Simulation summary

PBE0-D3(BJ)//ωB97X-D3(BJ) gives the vapor-phase ligand metathesis of Ti(CH3)Cl3 with SiH2Cl2 giving TiCl4 and SiH2ClCH3 (remark: not checked against measurements) a ΔH‡ (298 K, singlet path, vs. separated reactants) of 94.1 kJ/mol.
ωB97M-V//ωB97X-D3(BJ) gives the gas-phase reaction MoO2Cl2 + HI → MoO2ClI + HCl (remark: this method missed its lab check on activation energies) a ΔH‡ (298 K, singlet path, vs. separated reactants) of 63.1 kJ/mol.
PBE0-D3(BJ) gives the gas-phase reaction Zn(NEtMe)2 + H2S → Zn(NEtMe)(SH) + HNEtMe (remark: not checked against measurements; the reactants first form a complex; the barrier from the reactants' complex may be much higher) an apparent enthalpy barrier of the single step at 298 K, relative to infinitely separated reactants of -23.8 kJ/mol and an activation entropy at 298 K and 1 bar for a single step, relative to separated reactants of -155 J/(mol K).
CCSD(T)//PBE0-D3(BJ) gives the gas-phase reaction SnH3(NEtMe) → SnH4 + MeN=CHMe (remark: not checked against measurements) a ΔH‡_298K for a single step of 253.7 kJ/mol.
ωB97M(2)//ωB97M-V gives the gas-phase reaction MoO2I2 + H2 → MoO2HI + HI (remark: not checked against measurements) an apparent enthalpy barrier of the single step at 298 K, relative to infinitely separated reactants of 155.0 kJ/mol.
PW6B95-D3(BJ)//ωB97X-D3(BJ) gives the gas-phase abstraction Ru(Me-amd)2(CO)2 + H → Ru(CH3NC(CH2)NCH3)(Me-amd)(CO)2 + H2 (Me-amd: N,N'-dimethylacetamidinate) (remark: the same calculation in ωB97M-V missed its lab check on activation energies) an enthalpy barrier at 298 K with respect to the free reactants on the doublet potential energy surface of 20.7 kJ/mol.
PBE0-D3(BJ) predicts that the gas-phase reaction RuBr3 + SiH4 → RuHBr2 + SiH3Br (remark: not checked against measurements; oxidative addition wasn't searched) has an apparent enthalpy barrier of the single step at 298 K, relative to infinitely separated reactants of -11.4 kJ/mol and an activation entropy at 298 K and 1 bar for a single step, relative to separated reactants of -146 J/(mol K).
r2SCAN-D4//ωB97X-D3(BJ) predicts that the gas-phase abstraction Ru(C6H6)(chd) + Cl → Ru(cyclo[CH2CHCHCHCHCH])(C6H6) + HCl (chd: 1,3-cyclohexadiene) (remark: the same calculation in ωB97M-V missed its lab check on activation energies; the saddle lies below the separated products) has an enthalpy barrier at 298 K with respect to the free reactants on the doublet potential energy surface of -114.1 kJ/mol.
CCSD(T)//PBE0-D3(BJ) gives the gas-phase reaction SiMe3(OiPr) → SiMe3(OH) + propene (remark: not checked against measurements) a ΔH‡_298K for a single step of 263.0 kJ/mol.
r2SCAN-D4//ωB97X-D3(BJ) predicts that the gas-phase ligand exchange Ru(C2H5)Cp(CO)2 + SiH2Cl2 → RuCpCl(CO)2 + SiH2ClCH2CH3 (remark: not checked against measurements; part of the path wasn't followed, so the barrier may be higher) has a ΔH‡ (298 K, singlet path, vs. separated reactants) of 132.2 kJ/mol.
PBE0-D3(BJ)//ωB97X-D3(BJ) predicts that the gas-phase reaction Si(OCH3)3(CH2CH2CH3) + Si(O)(OSiH3)3 → Si(OCH3)3(CH2CH2CH2) + Si(OH)(OSiH3)3 (second reactant: a molecular model of a non-bridging oxygen, which is an Si-O radical; surface modeled: silica) (remark: not checked against measurements) has an enthalpy barrier at 298 K with respect to the free reactants on the doublet potential energy surface of -38.9 kJ/mol.
PBE0-D3(BJ) predicts that the gas-phase reaction RhCl3 + SiH4 → RhHCl2 + SiH3Cl (remark: not checked against measurements; a ground state's spin is unsure; the reactants first form a complex; the products need a change of spin; a lower saddle may have been missed; oxidative addition wasn't searched) has an apparent enthalpy barrier of the single step at 298 K, relative to infinitely separated reactants of -60.7 kJ/mol and an activation entropy at 298 K and 1 bar for a single step, relative to separated reactants of -157 J/(mol K).
CCSD(T)//PBE0-D3(BJ) gives the gas-phase reaction NbHF4 → NbF3 + HF (remark: not checked against measurements; the products need a change of spin) a ΔH‡_298K for a single step of 221.1 kJ/mol.
CCSD(T)//PBE0-D3(BJ) gives the gas-phase reaction Y(nPr)3 → YH(nPr)2 + propene (remark: not checked against measurements; the saddle lies below the separated products) a ΔH‡_298K for a single step of 69.4 kJ/mol.
CCSD(T)//PBE0-D3(BJ) gives the gas-phase reaction Zr(NHMe)(OMe)3 → ZrH(OMe)3 + HN=CH2 (remark: not checked against measurements; the saddle lies below the separated products) a ΔH‡_298K for a single step of 170.2 kJ/mol.
r2SCAN-D4//ωB97X-D3(BJ) gives the gas-phase oxidative addition of SiH2Cl2 to Ir(acac) to give Ir(SiH2Cl)(acac)Cl (acac: acetylacetonate) (remark: the same calculation in ωB97M-V missed its lab check on activation energies) a ΔH‡ (298 K, singlet path, vs. separated reactants) of -93.4 kJ/mol.
PBE0-D3(BJ)//ωB97X-D3(BJ) predicts that the vapor-phase ligand metathesis of B(CH3)3 with Si2H6 giving BH(CH3)2 and CH3SiH2SiH3 (remark: not checked against measurements) has a ΔH‡ (298 K, singlet path, vs. separated reactants) of 93.2 kJ/mol.
ωB97M-V//PBE0-D3(BJ) predicts that the gas-phase reaction As(NiPr2)3 → As(NHiPr)(NiPr2)2 + propene (remark: not checked against measurements) has a ΔH‡_298K for a single step of 265.8 kJ/mol, a ΔG^‡ for one step at 298 K, 1 bar of 264 kJ/mol, a ΔG^‡ for one step at 500 K, 1 bar of 263 kJ/mol and a ΔG^‡ for one step at 700 K, 1 bar of 261 kJ/mol.
ωB97M-V//ωB97X-D3(BJ) gives gas-phase silyl group transfer between ScCl3 and SiH4 producing Sc(SiH3)Cl2 and HCl (remark: not checked against measurements; the saddle lies below the separated products) a ΔH‡ (298 K, singlet path, vs. separated reactants) of 159.3 kJ/mol.
PBE0-D3(BJ) gives the gas-phase reaction SeH2 + H2O → SeH(OH) + H2 (remark: not checked against measurements; the barrier from the reactants' complex may be much higher) an apparent enthalpy barrier of the single step at 298 K, relative to infinitely separated reactants of 354.6 kJ/mol and an activation entropy at 298 K and 1 bar for a single step, relative to separated reactants of -128 J/(mol K).
ωB97M-V//PBE0-D3(BJ) gives the gas-phase reaction Li(OEt) → LiH + MeCHO (remark: not checked against measurements; the saddle lies below the separated products) a ΔH‡_298K for a single step of 130.5 kJ/mol, a ΔG^‡ for one step at 298 K, 1 bar of 128 kJ/mol, a ΔG^‡ for one step at 500 K, 1 bar of 125 kJ/mol and a ΔG^‡ for one step at 700 K, 1 bar of 122 kJ/mol.
ωB97M(2)//PBE0-D3(BJ) predicts that the gas-phase reaction Ge(NMe2)2 → GeH(NMe2) + MeN=CH2 (remark: not checked against measurements) has a ΔH‡_298K for a single step of 159.4 kJ/mol.
ωB97M-V//ωB97X-D3(BJ) predicts that the gas-phase reaction HfCl4 + cyclo[OSiH2OSiH2OSiH2] → Hf(OSiH2OSiH2OSiH2Cl)Cl3 (second reactant: a molecular model of a siloxane ring of three Si; surface modeled: silica) (remark: not checked against measurements) has a ΔH‡ (298 K, singlet path, vs. separated reactants) of 38.9 kJ/mol.
PW6B95-D3(BJ)//ωB97X-D3(BJ) predicts that the vapor-phase ligand metathesis of Pt(CH3)2(CO)2 with BH3 giving PtH(CH3)(CO)2 and BH2CH3 (remark: not checked against measurements) has a ΔH‡ (298 K, singlet path, vs. separated reactants) of -1.0 kJ/mol.